Simulation summary

Q: What does r2SCAN meta-GGA give for intermetallic Zr₃CuZn₂ (P4/mmm)?
A: The mean Bader effective charge QB of Zr is 1.14 e, the mean Bader effective charge QB of Cu is -1.21 e and the mean Bader effective charge QB of Zn is -1.10 e.

Q: What does r2SCAN meta-GGA give for Ca2MnPt3 (R-3m)?
A: The mean Bader effective charge QB of Ca is 1.37 e, the mean Bader effective charge QB of Mn is 0.69 e and the mean Bader effective charge QB of Pt is -1.14 e.

Q: What does r2SCAN+rVV10 give for Ba₃Bi₂Te₂S₄ (R-3m)?
A: The mean Bader effective charge QB of Ba is 1.45 e, the mean Bader effective charge QB of Bi is 0.96 e, the mean Bader effective charge QB of Te is -0.46 e and the mean Bader effective charge QB of S is -1.34 e.

Q: What does r2SCAN meta-GGA give for Mg5Rh4Au (P4/mmm)?
A: The mean Bader effective charge QB of Mg is 1.59 e, the mean Bader effective charge QB of Rh is -1.63 e and the mean Bader effective charge QB of Au is -1.42 e.

Task: estimate the r2SCAN meta-GGA result for intermetallic IrAl₂ (Cmcm).
Answer: mean Bader effective charge QB of Ir -4.01 e and mean Bader effective charge QB of Al 2.00 e

Task: estimate the r2SCAN+rVV10 result for C₅N₅S₃Cl (P2₁/c).
Answer: mean Bader effective charge QB of C 0.79 e, mean Bader effective charge QB of N -1.04 e, mean Bader effective charge QB of S 0.47 e and mean Bader effective charge QB of Cl -0.16 e

Task: estimate the r2SCAN meta-GGA result for sodium ruthenium hydride (Na₄RuH₆) (R-3c).
Answer: mean Bader effective charge QB of Na 0.83 e, mean Bader effective charge QB of Ru 0.07 e and mean Bader effective charge QB of H -0.56 e

Q: What does r2SCAN meta-GGA give for lithium magnesium palladium oxide (Li₂MgPdO₄) (P2/m)?
A: The mean Bader effective charge QB of Li is 0.91 e, the mean Bader effective charge QB of Mg is 1.74 e, the mean Bader effective charge QB of Pd is 1.42 e and the mean Bader effective charge QB of O is -1.24 e.

Q: What does r2SCAN meta-GGA give for hafnium ruthenium aluminum germanide (Hf₃RuAl₃Ge₂) (P-62m)?
A: The mean Bader effective charge QB of Hf is 1.42 e, the mean Bader effective charge QB of Ru is -4.03 e, the mean Bader effective charge QB of Al is 1.53 e and the mean Bader effective charge QB of Ge is -2.41 e.

Q: What does r2SCAN meta-GGA give for cesium thallium neptunium oxide (Cs₂Tl₃NpO₆) (C2/m)?
A: The mean Bader effective charge QB of Cs is 0.84 e, the mean Bader effective charge QB of Tl is 0.68 e, the mean Bader effective charge QB of Np is 2.86 e and the mean Bader effective charge QB of O is -1.09 e.

Task: estimate the r2SCAN+rVV10 result for palladium indium titanium telluride (PdInTiTe₃) (P2₁/m).
Answer: mean Bader effective charge QB of Pd -0.33 e, mean Bader effective charge QB of In 0.59 e, mean Bader effective charge QB of Ti 1.48 e and mean Bader effective charge QB of Te -0.58 e

Q: What does r2SCAN+U give for Ba₂CuMnAl₂F₁₄ (C2/c)?
A: The mean Bader effective charge QB of Ba is 1.77 e, the mean Bader effective charge QB of Cu is 1.43 e, the mean Bader effective charge QB of Mn is 1.69 e, the mean Bader effective charge QB of Al is 2.63 e and the mean Bader effective charge QB of F is -0.85 e.

Task: estimate the r2SCAN meta-GGA result for intermetallic Mg₂AgAu₄In (R-3m).
Answer: mean Bader effective charge QB of Mg 1.64 e, mean Bader effective charge QB of Ag 0.07 e, mean Bader effective charge QB of Au -1.00 e and mean Bader effective charge QB of In 0.67 e

Task: estimate the r2SCAN+rVV10 result for plutonium fluoride (PuF₅) (I4/m).
Answer: mean Bader effective charge QB of Pu 2.96 e and mean Bader effective charge QB of F -0.59 e

Q: What does r2SCAN meta-GGA give for intermetallic SrLaIn₆ (P4/mmm)?
A: The mean Bader effective charge QB of Sr is 1.24 e, the mean Bader effective charge QB of La is 1.23 e and the mean Bader effective charge QB of In is -0.41 e.

Task: estimate the r2SCAN+rVV10 result for CsCe2CuS4 (Cmcm).
Answer: mean Bader effective charge QB of Cs 0.79 e, mean Bader effective charge QB of Ce 1.85 e, mean Bader effective charge QB of Cu 0.47 e and mean Bader effective charge QB of S -1.24 e